DFT results

LDA on r2SCAN+rVV10 geometries gives an unsupported (001) nanosheet comprising 4 cationic layers of t-HfO2 (P42/nmc) (indexing cell: 3.6 × 3.6 × 5.2 Å, surface substitution: O → 2 F, count on each face: 2 per 25 Å² cell) (remark: not checked against measurements; the film left that phase as it relaxed, and what it became depends on the search) an energy with respect to the bulk monoclinic (P21/c) phase and isolated HF and H2O molecules at 0 K of -502.5 meV per cation.